Crystal	Case	Method	Remark	B(attacked)–C(leaving) distance [Å]	B···H separation of the attacked centre and the guest molecule's attacking atom [Å]	Distance between the molecule's attacking and transferred hydrogen atoms [Å]	Distance of the transferred hydrogen atom from the leaving carbon atom [Å]
amorphous SiBCN containing 8 atomic percent hydrogen (modeled as Si₂₈B₂₄N₅₄C₈H₁₀)	reaction B-C + H2 → B-H + H-C of one molecule with one B-C bond, at one 1.42 Å bond picked for a low product, with the attacked B bonded to 1 N and 1 C, and the leaving C to 1 B and 2 Si at angles of 117° and 125° to the bond, with the molecule beside it, before it reacts	r2SCAN+rVV10	the glass is a bond-switching model	1.42	3.56	0.75	3.99